Computed values

formula	case	method	remark	result
clean W(110)	reaction BuCHCH2 → C6H11* + H* (by C-H scission; BuCHCH2 = 1-hexene), 1.13 nm² cell, gas at 10 Pa	transition-state theory on r²SCAN+rVV10	this method missed its lab check on sticking probabilities; assumes that the H is carried off	log10 of the net rate per site in s⁻¹ at 150 °C, ignoring competing reactions 4.4; log10 of the net rate per site in s⁻¹ at 250 °C, ignoring competing reactions 4.4; log10 of the net rate per site in s⁻¹ at 350 °C, ignoring competing reactions 4.4; log10 of the net rate per site in s⁻¹ at 450 °C, ignoring competing reactions 4.3
hydroxylated monoclinic ZrO2 (-111) surface with a bridging OH density of 4.5 nm⁻²	reaction O-H* + HfCp(NMe2)3 → O-Hf(NMe2)3* + CpH (HfCp(NMe2)3 = (cyclopentadienyl)tris(dimethylamido)hafnium), 1.33 nm² cell, gas at 10 Pa	transition-state theory on ωB97M-V//r²SCAN+rVV10	r2SCAN+rVV10 missed its lab check on sticking probabilities; a lower, reacted state exists; includes a rearrangement of the surface; other bonds change too; with estimated vibrations	log10 of the net rate per site in s⁻¹ at 150 °C, ignoring competing reactions 3.5; log10 of the net rate per site in s⁻¹ at 250 °C, ignoring competing reactions 1.8; log10 of the net rate per site in s⁻¹ at 350 °C, ignoring competing reactions 0.6; log10 of the net rate per site in s⁻¹ at 450 °C, ignoring competing reactions -0.3
bare TiN(100)	reaction MoF6 → MoF6* (between the inhibitors) at a full inhibitor layer of butanal (bound by butanal → C4H7O* + ½ H2; 5.6 per nm²), 1.78 nm² cell, gas at 10 Pa	transition-state theory on r²SCAN+rVV10	not checked against measurements; from a constrained structure, not a true saddle; the adsorbed precursor is ionized, so this holds only at about one per cell; the top may be a constrained point on the way into the layer; with estimated vibrations	log10 of the net rate per site in s⁻¹ at 250 °C, ignoring competing reactions 4.2; log10 of the net rate per site in s⁻¹ at 400 °C, ignoring competing reactions 4.0; log10 of the net rate per site in s⁻¹ at 550 °C, ignoring competing reactions 3.7
amorphous Al2O3 with 7.2 OH per 100 Å² of surface	reaction MoOF4 → MoOF3* + F* at a full inhibitor layer of acetylacetone (enol) (bound by Hacac + OH* → C5H7O2* + H2O; 3.6 per nm²), less one molecule per cell,, 1.11 nm² cell, gas at 10 Pa	transition-state theory on optB88-vdW//r²SCAN+rVV10	not checked against measurements; from a constrained structure, not a true saddle; in the adsorbed product the ligand only bridges to the surface; one patch of a glass that a learned potential made; the product can fall back, so it assumes a further step that takes 1 s; the slab has a lower form; the true top may be higher; with estimated vibrations	log10 of the net rate per site in s⁻¹ at 250 °C, ignoring competing reactions 0.5; log10 of the net rate per site in s⁻¹ at 400 °C, ignoring competing reactions -2.8; log10 of the net rate per site in s⁻¹ at 550 °C, ignoring competing reactions -4.8